Sn4SeTe3 in Pmmm; r2SCAN+SOC (remark: doubtful: it includes the strain energy of another functional's geometry); formation energy: -0.27 eV per atom
HfMn2Pt9 in P-3m1; GGA-PBEsol; formation energy: -0.56 eV per atom
Cu-Ir-Ag compound Cu<sub>2</sub>IrAg in Pmmm; optB88-vdW; formation energy: 0.20 eV per atom
cadmium zinc sulfide (Cd<sub>6</sub>ZnS<sub>7</sub>) in R3m; PET-MAD-S 1.6 (machine-learned potential); formation energy: -0.84 eV per atom